DFT results

When Si-doped m-Hf0.25Zr0.75O2 (P21/c), 6.25 cat% Si (relaxed lattice parameters and positions (zero stress), one Zr23Hf7Si2O64 SQS, no configurational averaging) is calculated with DFT (LDA) (remark: not checked against measurements), the mean high-frequency relative permittivity is 5.09.
When m-Hf0.5Zr0.5O2 (space group P21/c) with substitutional Sc at 3.12% of cation sites and H at 1.56% of anion sites (relaxed lattice parameters and positions (zero stress), one Zr16Hf15ScO63H SQS, no configurational averaging) is calculated with DFT (LDA) (remark: not checked against measurements), the mean high-frequency relative permittivity is 5.14.
We ran DFT (LDA) on monoclinic P21/c Hf0.5Zr0.5O2 co-doped with La (9.38%) and P (9.38%) on the cation sublattice (relaxed lattice parameters and positions (zero stress), one Hf13Zr13La3P3O64 SQS, no configurational averaging) (remark: not checked against measurements) and found that its mean high-frequency relative permittivity is 4.88.
When tetragonal (P42/nmc) Hf0.5Zr0.5O2 with Ag on 6.25% of the cation sites and compensating vacancies on 4.69% of the O sites (stress-free, one quasi-random Hf15Zr15Ag2O61 cell) is calculated with r²SCAN+rVV10 (remark: not checked against measurements; the tetragonal cell is distorted, and is tetragonal only on average), the mean high-frequency relative permittivity is 4.86.